Computed values

- substitutional chlorine impurity (Cl_O) in amorphous InGaZnO₄ prepared by melt quenching at 3 K/ps, Fermi level at the conduction band minimum, against ½Cl2 and ½O2: HSE06 (remark: a learned potential made the glass; not checked against measurements; some of its traps are shallow in r2SCAN, and may ionise in a larger cell) σ(E_f) over sites, q = -1 0.66 eV